We ran HSE on the RuNi5 (0 1 0) surface (Pmmn, #59) (11.2-Å-thick slab) and found that its calculated E_gap is 0.00 eV.

When Hf2Mo2C3 (C2/m, #12) is calculated with HSE, the calculated E_gap is 0.00 eV.

When a (010)-oriented slab of Ca3Pd (thickness ≈ 10 Å) is calculated with r²SCAN, the calculated E_gap is 0.00 eV.

We ran MS-PBEl on the (110) surface of MoIr5 (C2/m) (10.4 Å film) and found that its calculated E_gap is 0.00 eV.

When a sheet of TaPdTe2 (P21/c) (1 layer) is calculated with vdW-DF3-opt2, the calculated E_gap is 0.00 eV.

We ran r²SCAN on the La2Mn2CGe2 (0 1 0) surface (C2/m, #12) (4.1-Å-thick slab) and found that its calculated E_gap is 0.00 eV.

Measurements on Sn3N4 (γ, spinel, Fd-3m) find a band gap of 1.55 eV. We ran HSE on β-Sn3N4 and found that its calculated E_gap is 1.49 eV.

When bulk Gd2CuO4 (I4/mmm) is measured, the optical gap is 1.36 eV. We ran HSEsol on the (100) surface of Gd2CuO4 (I4/mmm) (7.7 Å film) and found that its calculated E_gap is 0.00 eV.

We ran BLYP on the La2Ir2Ni (1 0 0) surface (Immm, #71) (4.3-Å-thick slab) and found that its calculated E_gap is 0.00 eV.

When Sn2Ge8S2Te7Se (Pm, #6) is calculated with r²SCAN, the calculated E_gap is 0.36 eV.

When InAl4N4Sb (I-4) is calculated with HSE, the calculated E_gap is 1.94 eV.

We ran HSE on Hf2SiGe (P4/mmm, #123) and found that its calculated E_gap is 0.00 eV.